compound & space group & functional & stiffness matrix element C$_{11}$ [GPa] & stiffness matrix element C$_{12}$ [GPa] & stiffness matrix element C$_{13}$ [GPa] & stiffness matrix element C$_{33}$ [GPa] & stiffness matrix element C$_{44}$ [GPa] & stiffness matrix element C$_{14}$ [GPa] \\
\hline
rhombohedral W$_3$Ta & R-3m, No. 166 & r2SCAN & 463 & 199 & 214 & 438 & 141 & 16.9 \\